[r²SCAN+rVV10] short-circuited SrRuO3/PbTiO3/SrRuO3 (001) capacitor with a tetragonal P4mm film and SrO-terminated electrodes, 17 cation planes thick, ending in TiO2, cubic perovskite SrRuO3 strained to fit the film, abrupt single-domain model, with Nb in place of all the outermost cations at its top interface, polarized away from the top interface, reached by spontaneous reversal from the opposite polarity, at the interface that the polarization points away from (remark: not checked against measurements; the film reconstructed here): 2D density of Nb(film)···Sr(electrode) close contacts = 26.6 per nm², minimum distance between Nb in the film and Sr in the electrode = 3.51 Å, average Nb(film)–Sr(electrode) bond length = 3.51 Å